Formula & Space group & System & Functional & Net spin on all the In atoms [electrons] & Net spin on all the N atoms [electrons] & Net spin on all the O atoms [electrons] & Net spin on all the Zn atoms [electrons] \\
\hline
bixbyite In2O3 & Ia-3 & N on O's site next to Zn on In's site, charge +1, spin 1/2, on the In site with 6 O at a mean 2.19 Å, about C1 symmetry & DD-PBE0 on HSE06 geometries & 0.00 & 0.67 & 0.32 & 0.01 \\